Simulation summary

According to GGA-PBEsol, the band of the twist of CH2 bonded to C and N (the higher in wavenumber of 2 such; 2 modes per cell) at the reacting site after the step O-H* + Hf(NEtMe)4 → O-Hf(NEtMe)3* + HNEtMe on (OH + H)/Si(100)-(2×1) with one pair on every dimer and all pairs oriented alike along the row (simulation cell of 1.2 nm²) (remark: the product may have lower forms) has a harmonic vibrational frequency (intensity-weighted average) of 1283 cm-1.
According to r²SCAN+rVV10, the band of the Si-O stretch of OH bonded to Hf and Si (mixed with the motion of the slab's own bonds; one mode per cell) at the reacting site after the step O-H* + HfBr4 → O-HfBr3* + HBr on α-cristobalite SiO$_{2}$(101) with a single-silanol density of 4.9 nm⁻² (simulation cell of 1.6 nm²) (remark: such values missed their lab check in r2SCAN+rVV10; the product may have lower forms; less sure, as it couples to atoms that were held) has a band position (harmonic approximation) of 825 cm-1 and a harmonic vibrational frequency upon H-to-D isotopic substitution of 808 cm-1.
At the r²SCAN level, the Ti$_{Si}$-C$_{Si}$ complex in beta-Si$_{3}$N$_{4}$ (charge +1, C1 symmetry, local vibrational mode: the highest of 2, mainly a stretch of N-C) shows a harmonic wavenumber ν̃ of 1306 cm-1, a vibrational frequency in the harmonic approximation with the defect's C labelled as ¹³C rather than ¹²C of 1274 cm-1 and a harmonic wavenumber after ¹⁴N → ¹⁵N isotope substitution at an N site 1.36 Å from the defect C atom of 1296 cm-1.